Computed values

With PBE+U, we obtain for monoclinic BaLuMn4O7 (space group Cc, no. 9) a net magnetic moment μ of 0.08 Bohr magnetons per atom.
Calculations on rhombohedral PtNi (space group R-3m, no. 166) with PBE yield a net magnetic moment μ of 0.49 Bohr magnetons per atom. In the lab, PtNi (disordered, Fm-3m) shows a saturation moment per atom of 0.25 μB (disordered, vibrating sample magnetometer).